Formula; Space group; System; Method; Remark; Result
amorphous SiO2 with a free OH surface concentration of 1.4 × 10¹⁴ cm⁻²; -; one impact of a neutral 15 eV Ar atom, incident along the normal, aimed at a point 0.1 Å from the middle of the widest gap between the top atoms, on a line that passes 0.78 Å from O 3.4 Å below the top and 1.48 Å from Si 3.7 Å below the top, slab at 0 K, depths below the host's highest atom, negative above it; r2SCAN molecular dynamics; "one trajectory, not a mean; a learned potential made the glass"; "distance between the projectile and the closest atom at time 1.3 fs 3.35 Å; distance between the projectile and the closest atom at time 8.8 fs 2.97 Å; distance between the projectile and the closest atom at time 16.3 fs 2.71 Å; distance between the projectile and the closest atom at time 23.8 fs 2.25 Å; distance between the projectile and the closest atom at time 32.8 fs 1.91 Å; distance between the projectile and the closest atom at time 46.3 fs 2.03 Å"
α-alumina; -; F incorporated on the O sublattice, charge -1; DFT (r2SCAN); -; Bader charge of one Al atom 4.6 Å from the defect center 2.50 e
diamond cubic Si; Fd-3m; B on Si's site next to Pt on Si's site, charge 0, spin 1/2, about C3v symmetry, nucleus: Si with 4 Si at 2.35 to 2.38 Å, 7.83 Å from the atom with the most spin, mean of 3 alike; PBEsol on HSE06 geometries; -; site spin magnetisation (Voronoi-cell integration) 0.010 electrons
amorphous silicon oxycarbide with 9% C and no H (modelled as Si42C10O64); -; one Kr atom, at one cell's bottleneck, in a ring of 12 Si, 1 C and 11 O atoms, centred 2.78 Å from the nearest atom of the undisturbed glass, closest contact Kr to O 2.90 Å; r2SCAN+rVV10; "not checked against measurements; the glass is a bond-switching model"; "permeation activation energy EP (maximum along the most favorable pathway through the glass, measured from the free gas) 0.07 eV; diffusion activation energy ED (maximum along the most favourable pathway through the glass, measured from the most stable site) 0.39 eV; zero-point vibrational energy correction to the permeation barrier height 0.01 eV"
low-density non-crystalline InGaZnO4 (mass density 4.75 g/cm³); -; "Ga atom (with a share of the trapped electrons; neighbours O at 1.84, 1.88 and 1.88 Å; nearest metal In at 2.64 Å; 4.38 Å from the defect) at an O vacancy holding one H (charge -1; as H on metal; the missing O was bonded to 1 In, 1 Ga and 2 Zn; nearest metals Zn at 1.7 Å, Ga at 2.0 Å, Zn at 2.3 Å, In at 2.5 Å and Zn at 3.2 Å)"; r2SCAN ΔSCF; "not checked against measurements; a learned potential made the glass; it may ionize in a larger cell; metals trap two of the electrons, and in HSE06 such forms are almost never as stable as charge +1; without the cell's charged background, about 0.2 eV higher per unit of positive charge"; ΔEB(Ga 2p) with respect to the pristine-film Ga average -0.99 eV
amorphous Si3N4 surface with 4.3 NH2 nm⁻² and 4.3 NH nm⁻²; -; "RuO4 adsorbed on a full inhibitor layer of butanoic acid (bound by nPrCOOH + NH2* → C4H7O2* + NH3; 4.3 per nm²), 1.16 nm² cell"; r2SCAN+rVV10; "not checked against measurements; one patch of a glass that a learned potential made; the slab has a lower form"; ΔE_ads for the molecularly adsorbed state (negative = stable) -0.59 eV
Re(0001)/Cu(111) interface (hcp/fcc); -; listed from the bottom up, matched at 13:16 surface cells, strained by up to 0.8%, each crystal's close-packed rows turned from the last one's by 14°; LAK + Landauer transport; "the same calculation in r2SCAN missed its lab check; an idealized interface"; "RA product 1.62 fΩ m²; 1 − T̄ for electrons incident from the lower Re (T̄ = mean transmission probability) 71.1 %; mean electron reflection probability for incidence from the upper Cu 62.9 %; Landauer G/A 0.4131 ×10¹⁵ S/m²"
surface reaction CCHCHCO_ads → CCHCHC_ads + O_ads on single-crystal Rh(211); -; -; optB88-vdW//rev-vdW-DF2; not checked against measurements; reaction energy E_rxn, non-interacting separate adsorbates -0.14 eV
H segregant at the Ti-terminated Ir(111)/TiN(111) coincidence interface; -; one solute atom per 1.02 nm², matched at 16:13 surface cells, rotated by 13.9°, TiN strained by 0.8% and 0.8%; RPBE; "the same calculation in r2SCAN missed its lab check; an idealized interface, with no sites tried inside the TiN; the conductor would break within itself first"; Rice-Wang change in work of separation per solute atom, solute on the TiN fracture surface (negative if embrittling) -1.54 eV
bcc Mo(211) with a single Al adatom per supercell; -; 146 Å² surface cell; LAK + Boltzmann transport; the same calculation in r2SCAN missed its lab check; "drift-momentum loss fraction 1 − p on electron scattering (specular = 0) 0.568; surface-scattering contribution to the resistivity–thickness product per surface, thick-film limit, averaged over current directions 6.74 μΩ cm nm; thickness-normalized surface resistivity contribution, Δρ·t per surface, thick film, [1-1-1] current direction 6.13 μΩ cm nm; thickness-normalized surface resistivity contribution, Δρ·t per surface, thick film, [01-1] current direction 7.35 μΩ cm nm; σd (diffuse scattering, per defect) 29.9 Å²; rise in ρd above the clean-surface value, normalised to one defect per nm² 3.54 μΩ cm nm"
β-gallium oxide; -; Ag incorporated on the Ga sublattice, on the Ga site with 6 O neighbours at a mean 2.00 Å, net spin 2 μB at charge 0 and 1 μB at charge -1; HISS + one-dimensional multiphonon theory with HSE06 coupling; "the host also self-traps holes; other routes probably dominate; such values missed their lab check badly, and real capture can be far faster"; direct multiphonon hole capture cross-section at room temperature, charge state -1 4.1e-20 cm²
clean Ru(0001); -; "reaction [C2H5O]* + Ru(tmm)(CO)3 → [C2H5O]Ru(tmm)(CO)2* + CO (Ru(tmm)(CO)3 = tricarbonyl(trimethylenemethane)ruthenium) at a full inhibitor layer of ethanol (bound by EtOH → C2H5O* + ½ H2; 5.7 per nm²), less one molecule per cell,, 1.57 nm² cell, gas at 10 Pa"; transition-state theory on optB88-vdW//r2SCAN+rVV10; "not checked against measurements; with estimated vibrations"; "Ea for desorption of the gaseous product (Arrhenius, 250 °C) 0.39 eV; log10[k_des(product) (s⁻¹)] at 250 °C 10.9"
amorphous HfO2 with 6.7 OH groups/nm²; -; P atom (bonded to 3 H, and to Hf of the surface) of intact adsorbed PH3, coverage 0.84 per nm²; PBEsol ΔSCF on r2SCAN+rVV10 geometries; "its lab check passed, but had no case like this; one small patch, and a learned potential made the glass"; P 2p3/2 XPS binding energy referred to the vacuum level of the surface before adsorption and calibrated to a single measured peak 135.87 eV
non-crystalline In-Ga oxide of metal composition In:Ga = 2:1; -; "interstitial H (charge 0; as H on metal; nearest metals In at 2.1 Å, Ga at 2.7 Å, In at 2.8 Å, In at 3.2 Å and Ga at 3.2 Å)"; HSE06 on r2SCAN geometries; "not checked against measurements; a learned potential made the glass; the structure isn't a minimum in HSE06; this form is never the stable one in HSE06"; "standard deviation of the full EPR spectrum due to In, Ga and H hyperfine splittings 26.2 mT; rms EPR linewidth ΔB_rms (whole pattern, In, Ga and H hyperfine structure, top-contributing nucleus left out) 18.8 mT; spin participation ratio (as a fraction of a cell of about 180 atoms) 0.018"
wurtzite Al0.75Sc0.25N with Ca on 2.08% of the cation sites and Hf on 2.08% of the cation sites; -; stress-free, one quasi-random Al34Sc12HfCaN48 cell; DFT-PBEsol; not checked against measurements; "lattice constant a 3.249 Å; unit-cell edge c 5.010 Å"
gaseous SnH2Me2⁻; -; doublet, anion of: dihydridodimethyltin; ωB97X-D3(BJ); the ion is at best metastable; ZPE 2.191 eV
W; Im-3m; Mg on W's site at the top of the slip by 1/2[11-1] on (112); PBEsol on r2SCAN geometries; not checked against measurements; segregation energy at the site closest to the fault plane (negative = bound) -0.467 eV
the reaction CCHCHC* → 2 CHC* on N/Ti-terminated TiN(100); -; -; harmonic transition-state theory on rev-vdW-DF2; "this method missed its lab check on barriers; a much lower path may exist"; "log₁₀ of the forward rate constant kf (s⁻¹) at 200 °C -5.2; log₁₀ of the forward rate constant kf (s⁻¹) at 300 °C -1.5; log₁₀ of the forward rate constant kf (s⁻¹) at 400 °C 1.2; base-10 logarithm of the per-site reverse rate constant in s⁻¹ at 300 °C and unit coverages 3.8"
one Pd atom on free-standing monolayer 1T-HfS2 with one S vacancy in the upper face; -; at the transition state for passing through; r2SCAN+rVV10; the spin state depends on the k-mesh; "local magnetic moment on the Pd atom from Hirshfeld partitioning 0.00 μB; net spin magnetization 0 μB"
B in place of one Si atom in the top plane of the Si-terminated MnP-type RhSi(011) surface; -; axes b < a < c; BEEF-vdW on rescaled rev-vdW-DF2 geometries; the same calculation in rev-vdW-DF2 missed its lab check on pure metals; "ΔE_sub (B from BH3(g) − 3/2 H2(g), Si to Si(s)) 0.38 eV; energy of segregation from the corresponding site 4.2 Å deep to this site (negative if favorable) -0.61 eV"
CsCl-type RhAl(110) + 1 adsorbed Ti atom per cell; -; 100 Å² surface cell; DFT (r2SCAN); "not checked against measurements; a wider cell would probably scatter more"; "k∥-conserving fraction of electron reflection 0.79; fraction of electrons reflected into a different band 0.14"
inward hopping of H at the Si termination of IrSi(011); -; axes b < a < c, the most weakly bound atom of an adsorbed layer of 10.2 H atoms/nm² (8 per cell), with the others left on the surface, from its most stable site up to 2.15 Å deep to that 2.15 to 4.3 Å deep, no tunneling; BEEF-vdW + harmonic transition-state theory on rescaled rev-vdW-DF2 geometries and vibrations; "not checked against measurements; a whole plane shifted sideways, so it may depend on the slab's size"; "decimal logarithm of the rate constant k in reciprocal seconds at 200 °C 7.4; decimal logarithm of the rate constant k in reciprocal seconds at 300 °C 8.4; decimal logarithm of the rate constant k in reciprocal seconds at 400 °C 9.1"
NH3 adsorbed on hydroxylated monoclinic ZrO2(001) with 7.5 × 10¹⁴ bridging OH per cm²; -; coverage 0.93 per nm², intact; RPBE-D3//r2SCAN+rVV10; not checked against measurements; adsorption energy (negative if bound) -0.92 eV
near-interface V_O, amorphous SiO2 on 1L MoS2; -; 2.5 Å into the amorphous SiO2 from interface 1, total charge 0, reaction: Si-Si + H2O → Si-OH + H-Si; r2SCAN+rVV10 + harmonic transition-state theory; "one path at one site in one model; the reactants have a lower arrangement; only H's modes are counted; no tunnelling; not checked against measurements"; "H/D KIE for the forward step at 125 °C 3.6; H/D KIE for the forward step at 400 °C 2.4"
polar orthorhombic (Pca21) ZrO2 with Y on 6.25% of the cation sites, compensating vacancies on 1.56% of the O sites and uncompensated vacancies on 3.12% of the O sites; -; stress-free, one quasi-random Zr30Y2O61 cell, single domain, axis 1 the long one and 3 along the polarization as counted from fluorite; DFT (LDA); not checked against measurements; "d33 piezoelectric coefficient -4.8 pm/V; d31 piezoelectric coefficient 1.3 pm/V; d32 piezoelectric coefficient -2.9 pm/V; d15 piezoelectric coefficient -0.5 pm/V; d24 piezoelectric coefficient 9.7 pm/V; d33,f with in-plane substrate clamping, along c -5.43 pm/V"
cubic indium phosphide; F-43m; Li incorporated on the In sublattice, charge -2, no free-carrier scattering; HSE06 (partly with r2SCAN force constants) + T-matrix and Boltzmann transport; "the same calculation in r2SCAN missed its lab check on dopants that give free carriers; the defect's scattering is probably a little low; the change in the bonds probably reaches beyond the atoms calculated"; "κph (T = 300 K, n_def = 1 × 10¹⁷ cm⁻³) 71.4 W/m-K; lattice component of the thermal conductivity at room temperature with 1 × 10¹⁸ defects per cm³ 68.9 W/m-K; phononic thermal conductivity at room temperature with 1 × 10¹⁹ defects per cubic centimetre 53.6 W/m-K; lattice thermal conductivity at room temperature for a defect concentration of 1 × 10²⁰ cm⁻³ 24.9 W/m-K; κL at room temperature with 1 × 10²¹ defects/cm³ 9.65 W/m-K"
an isolated pair of neutral Mo and Xe atoms; -; lowest electronic state found, head-on collision, by centre-of-mass energy; scalar-relativistic ωB97M-V; not checked against measurements; "minimum internuclear distance at a collision energy of 1000 eV 0.713 Å; minimum internuclear distance at a collision energy of 3000 eV 0.511 Å"
SiF3N(CH3)2 adsorbed on Si-terminated tetragonal WSi2(112); -; -; detailed balance with unit sticking on rev-vdW-DF2; this method missed its lab check on binding energies; "log10 of the desorption rate constant in s⁻¹ at 200 °C 9.9; log10 of the desorption rate constant in s⁻¹ at 300 °C 11.3; log10 of the desorption rate constant in s⁻¹ at 400 °C 12.2"